With RPBE, we obtain for an N-Ga3 dangling bond near the polar GaN/Si₃N₄ interfaces (0.8 Å into the GaN from interface 2, the N face, (000-1), of GaN against Si3N4, total charge 0, reaction: N-H + H′2 → N-H′ + HH′) (remark: one path at one site in one model; an end point may not be fully relaxed; not checked against measurements) a final-state energy relative to the isolated neutral passivated site and gas-phase H₂ of 0.83 eV.
Calculations on an O dangling bond (backed by one Si) near the interface of SiO2 on Si0.75Ge0.25(001) strained to Si (5.3 Å into the amorphous SiO2 from interface 1, total charge 0, reaction: O-H + H′2 → O-H′ + HH′) with RPBE (remark: one path at one site in one model; the products have a lower arrangement; the same calculation in HSE06 missed its lab check) yield a final-state energy relative to the isolated neutral passivated site and gas-phase H₂ of 0.20 eV.
With DFT-HSE06, we obtain for a near-interface Si dangling bond with three N back-bonds at Si₃N₄ on both polar faces of Al₀.₂₅Ga₀.₇₅N (5.1 Å into the amorphous Si3N4 from interface 2, the N face, (000-1), of Al0.25Ga0.75N against Si3N4, total charge 0, reaction: Si-H + H′2 → Si-H′ + HH′) (remark: one path at one site in one model; the products have a lower arrangement; not checked against measurements) a final-state energy relative to the isolated neutral passivated site and gas-phase H₂ of 2.16 eV.